Computed values

Task: estimate the HSE result for Sr₃MgRu₂O₉ (P2₁/c, No. 14).
Answer: calculated minimum direct energy gap 2.57 eV

Q: What does r²SCAN give for Ca₃Cu₂In₇ (R-3m, No. 166)?
A: The first-neighbor distance r(Cu–In) is 2.68 angstrom, the In–In nearest-neighbor distance is 2.96 angstrom, the first-neighbor distance r(Ca–Cu) is 3.49 angstrom and the first-neighbor distance r(Ca–In) is 3.53 angstrom.